{"formula": "HfYN2", "sg": "R-3m", "xc": "r2SCAN", "shear modulus μ [GPa]": 158, "Young's modulus E [GPa]": 382}
{"formula": "Hf11N12", "sg": "P-1", "xc": "r2SCAN", "shear modulus μ [GPa]": 176, "Young's modulus E [GPa]": 431}
{"formula": "half-Heusler BiNiZr", "xc": "r²SCAN+rVV10", "shear modulus μ [GPa]": 48, "Young's modulus E [GPa]": 127}
{"formula": "Zr6AlN4", "sg": "Cmcm", "xc": "r2SCAN", "shear modulus μ [GPa]": 113, "Young's modulus E [GPa]": 282}
{"formula": "wurtzite cadmium(II) telluride", "sg": "P6_3mc", "xc": "r2SCAN", "shear modulus μ [GPa]": 14, "Young's modulus E [GPa]": 37, "experimental value": "CdTe (F-43m): shear modulus 13.9 GPa (polycrystal), Young's modulus 35.9 GPa (ceramic, 298 K, hot pressed)"}
{"formula": "Y7Cu16NbO32", "sg": "C2", "xc": "r²SCAN+U", "shear modulus μ [GPa]": 71, "Young's modulus E [GPa]": 189}
{"formula": "monoclinic vanadium trioxide", "xc": "r²SCAN+U+rVV10", "shear modulus μ [GPa]": 97, "Young's modulus E [GPa]": 255, "experimental value": "V2O3 (α-Al2O3 type (trigonal), R-3c): shear modulus 80.18 GPa (single crystal, 273 K, Hill average, ultrasonic pulse)"}
{"formula": "NiCaSi", "sg": "P2_1/c", "xc": "r2SCAN", "shear modulus μ [GPa]": 33, "Young's modulus E [GPa]": 84}
{"formula": "CoAlSi", "sg": "F-43m", "xc": "r2SCAN", "shear modulus μ [GPa]": 61, "Young's modulus E [GPa]": 163}
{"formula": "Sc2CF2", "sg": "P-3m1", "xc": "r²SCAN+rVV10", "shear modulus μ [GPa]": 64, "Young's modulus E [GPa]": 155}
{"formula": "CoNi2Se4", "sg": "C2/m", "xc": "r2SCAN", "shear modulus μ [GPa]": 41, "Young's modulus E [GPa]": 106}
{"formula": "β-trisilicon tetranitride", "sg": "P6_3/m", "xc": "r2SCAN", "shear modulus μ [GPa]": 131, "Young's modulus E [GPa]": 336, "experimental value": "shear modulus 123 GPa (β), Young's modulus 320 GPa (ceramic, hot-pressed, 0% open porosity)"}